crystal & case & method & remark & Ea relative to separately adsorbed reactants [eV] \\
\hline
reaction MoH2* + H* → MoH* + H2* on the Mo(111) surface & - & rev-vdW-DF2 & this method missed its lab check; the top lies below the separated reactants or products & 1.03 \\
reaction RuCp2* + H* → Ru(Cp)* + CpH* on Ru(0001) precovered with 10.1 H per nm² & A = 1.59 nm² & RPBE//rev-vdW-DF2 & the search may have missed a lower arrangement of the layer; the path may rise further; only an estimate, as no saddle converged & 1.63 \\
oxygen-assisted abstraction RhCl(CO)2* + O* → RhCl(CO)* + CO2* on Rh(111) precovered with 9.9 O per nm² & A = 1.01 nm² & optB88-vdW//rev-vdW-DF2 & the same calculation in rev-vdW-DF2 missed its lab check on clean surfaces' barriers; the layer rearranges into a higher form than its reference, and a lower one may exist; the search may have missed a lower arrangement of the layer; the barrier may be too low, as DFT didn't follow the whole path; DFT didn't follow the whole path & 1.13 \\